DFT results

| Compound | Case | Functional | Remark | Log10 of the reaction probability per collision from the gas (300 °C) |
|---|---|---|---|---|
| SiH3OC(CH3)(CHC(CH3)(O))* → SiH3* + acac* on Rh(211) | acac: acetylacetonate | harmonic transition-state theory on optB88-vdW//rev-vdW-DF2 | the same calculation in rev-vdW-DF2 missed its lab check on barriers; the path may rise further; it probably has a faster way to split; only an estimate, as no saddle converged; further bonds break past the saddle | 0.0 |